compound; space group; case; method; remark; result
Be6S5O; P31m, trigonal; -; hybrid DFT (HSE06); -; "density 2.489 g/cm³; mean distance to the nearest neighbour 1.912 Å; lattice constant a 5.724 Å; lattice constant c 5.418 Å; mean distance from O to its 4 nearest neighbours 1.709 Å; mean distance from S to its 4 nearest neighbours 2.102 Å"
GeSc2STe3; R3m, rhombohedral; biaxially strained by -1% in the (0001) plane; rVV10; -; volume 26.8 Å³ per atom
HfCr5Ga2; P-4m2, tetragonal; -; MACE-MPA-0 (machine-learned potential); -; volume 13.5 Å³ per atom
LaNi3ZnAl; P2/m, monoclinic; -; DFT (r2SCAN); -; volume 15.5 Å³ per atom
ZrSe5; Cmcm, orthorhombic; under uniaxial strain of -2.4% in the [001] direction; r2SCAN+D3(BJ); doubtful; lowest optical phonon at the zone centre (negative if imaginary) -76.24 cm⁻¹
LiScAuIn; F-43m, cubic; -; PET-OMat-S (machine-learned potential); -; bulk modulus 81 GPa
ZnGaSnBi2Sb; Imm2, orthorhombic; -; DFT (PBEsol); -; "highest zone-centre vibration of the computed cell 198.7 cm⁻¹; energy of mixing from ZnGaSnSb3 and ZnGaSnBi3 in the Imm2 structure -2.672 meV/atom"
TaRh2; Cmmm; -0.8% biaxial strain in the (001) plane; PET-OMAD-S (machine-learned potential); -; volume 14.5 Å³ per atom
CaLaCu2As2; P-3m1; -; DFT (r2SCAN); -; energy of formation -1.01 eV per atom
V3Re5; P4/mmm, tetragonal; -; hybrid DFT (HSE06); -; "elastic constant C33 598.6 GPa; elastic constant C44 177.0 GPa; Poisson's ratio (Hill average) 0.271; longitudinal speed of sound in a polycrystal 6.033 km/s; transverse speed of sound in a polycrystal 3.379 km/s; elastic Debye temperature 466.0 K"
ordered In0.5Ga0.5S; R3m, rhombohedral; under uniaxial strain of +1% in the [0001] direction; rVV10; -; "energy relative to the unstrained cell 0.268 meV/atom; uniaxial stress, positive in tension 0.348 GPa"
YRhPO; P4/nmm; -; DFT (PBEsol); -; bulk modulus 120 GPa
CaAl2SiSn; P3m1; -; PET-OMAD-S (machine-learned potential); -; volume 23.0 Å³ per atom
InSiS3; P-31m; -; rev-vdW-DF2; -; energy of formation -0.72 eV per atom
MgSnPAs; Cc, monoclinic; -; MGGAC; -; mean electron mass 0.18 electron masses
Ti2Zr2N3; C2/m, monoclinic; -; hybrid DFT (HSE06); -; density of states within about 0.2 eV of the Fermi level 0.282 states/eV per atom